Compound	Case	Theory	Remark	Reactive adsorption energy from the gas (negative if exothermic) [eV]
F₂ adsorbed on the fluorinated m-HfO₂(1̄11) surface with a surface F density of 18.3 nm⁻²	coverage 0.76 per nm², reacted: split into 2 × F (on Hf), 1 F-F bond opened	ωB97M-V//r²SCAN+rVV10	not checked against measurements; the surface is metastable, as it has a lower form; other products may be lower	-3.15
NO adsorbed on Si-CH₃-terminated a-SiO₂ (4.1 Si-CH₃ nm⁻²)	coverage 0.69 per nm², reacted: CH3NO (with CH3 from the surface, on Si)	rev-vdW-DF2//r²SCAN+rVV10	not checked against measurements; one small patch, and a learned potential made the glass; other products may be lower	-0.81
H2O2 adsorbed on Si(111), with one H on each top Si atom	coverage 0.87 per nm², reacted: split into 2 × OH (on Si), 1 O-O bond opened	HSE06-D3//r²SCAN+rVV10	not checked against measurements; other products may be lower	-4.14